DFT results

PBE+SOC run on HfTaSi4 [F222, #22] (remark: doubtful: it includes the strain energy of another functional's geometry) finished: formation energy from the elements = -0.47 eV atom⁻¹
DFT (LDA) run on Cu6SeS5 [Cm, #8] (remark: doubtful: it includes the strain energy of another functional's geometry) finished: formation energy from the elements = -0.27 eV atom⁻¹
DFT-PBEsol run on LaAgHf2O6 [P4/mmm, #123] (remark: doubtful: it includes the strain energy of another functional's geometry) finished: formation energy from the elements = -2.93 eV atom⁻¹
DFT-PBE run on Ga3As2P [I-4m2] finished: calculated band gap Eg = 0.59 eV